Simulation summary

| formula | symmetry | case | method | calculated bandgap [eV] |
|---|---|---|---|---|
| ZrSnS$_3$Se | P3m1 | - | r2SCAN0 | 2.0 |
| YGaO$_3$ | R32 | R32-type order, 57% pairs of dissimilar atoms | PBE0 | 4.9 |
| NbWMo$_2$Ge$_8$ | Pmmm | uniaxial [100] strain of +2% | LDA | 0.0 |
| thortveitite-type In$_2$Si$_2$O$_7$ | - | - | GLLB-SC | 5.5 |